Formula; Symmetry; Functional; Remark; Maximum zone-center phonon frequency (no LO-TO splitting) [cm^-1]
ScCuGa₂; Cmcm; PET-OMAD-S (machine-learned potential); without LO-TO splitting; 250
Y3Pd3Ag2; P63/mcm; PBEsol; without LO-TO splitting; 182
Fe₂Ge; I4/mmm; MACE-MPA-0 (machine-learned potential); without LO-TO splitting; 251
Sc₂Ni₆Si; C2/m; PBEsol; without LO-TO splitting; 479
Ca₂BiF; P4/nmm; SevenNet-0 (machine-learned potential); without LO-TO splitting; 251
YIrO₄; P2₁/c; SevenNet-0 (machine-learned potential); without LO-TO splitting; 645
Co₅Pt₆Ni; Immm; PBEsol; without LO-TO splitting; 253
WPt₂Ni; I4/mmm; PBEsol; without LO-TO splitting; 212
HfNi₃Zn₂; P3̄m1; PET-OMat-S (machine-learned potential); without LO-TO splitting; 233
V4ZnC2S; P-6m2; PBEsol; without LO-TO splitting; 708
CsPb₂F₅; I4/mmm; SevenNet-l3i5 (machine-learned potential); without LO-TO splitting; 299
HfRuSi; Pnma; PBEsol; without LO-TO splitting; 407
Ag₃Cu; P4/nmm; EAM (force field); without LO-TO splitting; 222
Ti₃Zn₂N; P4₁32; PET-MAD-S 1.6 (machine-learned potential); without LO-TO splitting; 539
In₂Ga₄Te₅Se; Cm; PET-OMAD-S+D3(BJ) (machine-learned potential); without LO-TO splitting; 276
MgLa2ZrO6; P21/c; MACE-MPA-0 (machine-learned potential); without LO-TO splitting; 641
Ba₂PI; R3̄m; MACE-MPA-0 (machine-learned potential); without LO-TO splitting; 180
IrPtGe₂; P2₁/m; PBEsol; without LO-TO splitting; 266
WMo3Ru4; P-6m2; PBEsol; without LO-TO splitting; 230
CaZnO₂; Pnma; MACE-MPA-0 (machine-learned potential); without LO-TO splitting; 578
V5Ru6Zn; Cmmm; PET-MAD-S 1.6 (machine-learned potential); without LO-TO splitting; 295
CsLuTe₂; R3̄m; PBEsol; without LO-TO splitting; 142
Mg₂In₃; R3̄m; PBEsol; without LO-TO splitting; 226
LaNb₂Al₄; I4/mmm; PBEsol; without LO-TO splitting; 336